* MoTe2/MoS2 vdW heterojunction: r2SCAN+rVV10 with HSE06 band edges (remark: this method failed a lab check: barrier for holes) VBM of MoS2 relative to MoTe2 -1.09 eV
* PtSSe/phosphorene vdW heterojunction: r2SCAN+rVV10 with HSE06 band edges (remark: this method failed a lab check: barrier for holes) VBM of phosphorene relative to PtSSe 0.583 eV
* WTe2/MoTe2 vdW heterojunction: r2SCAN+rVV10 with HSE06 band edges (remark: this method failed a lab check: barrier for holes) VBM of MoTe2 relative to WTe2 -0.318 eV
* HfS3/MoTeSe vdW heterojunction: r2SCAN+rVV10 with HSE06 band edges (remark: this method failed a lab check: barrier for holes) VBM of MoTeSe relative to HfS3 0.771 eV
* PtTeSe/MoSTe vdW heterojunction: r2SCAN+rVV10 with HSE06 band edges (remark: unreliable, as it has next to no gap; this method failed a lab check: barrier for holes) VBM of MoSTe relative to PtTeSe 0.670 eV
* MoSSe on MoSe2: r2SCAN+rVV10 with HSE06 band edges (remark: this method failed a lab check: barrier for holes) VBM of MoSe2 relative to MoSSe -0.0313 eV
* ZrS2/MoTe2 vdW heterojunction: r2SCAN+rVV10 with HSE06 band edges (remark: unreliable, as it has next to no gap; this method failed a lab check: barrier for holes) VBM of MoTe2 relative to ZrS2 1.73 eV
* SnS2 on WSi2N4: r2SCAN+rVV10 with HSE06 band edges (remark: this method failed a lab check: barrier for holes) VBM of WSi2N4 relative to SnS2 1.69 eV
* ZrNCl/GeS vdW heterojunction: r2SCAN+rVV10 with HSE06 band edges (remark: this method failed a lab check: barrier for holes) VBM of GeS relative to ZrNCl 1.93 eV
* PtO2/MgAl2S4 vdW heterojunction: r2SCAN+rVV10 with HSE06 band edges (remark: this method failed a lab check: barrier for holes) VBM of MgAl2S4 relative to PtO2 2.24 eV
* PtTeSe/Mo0.25W0.75Te2 vdW heterojunction: r2SCAN+rVV10 with HSE06 band edges (remark: this method failed a lab check: barrier for holes) VBM of Mo0.25W0.75Te2 relative to PtTeSe 0.567 eV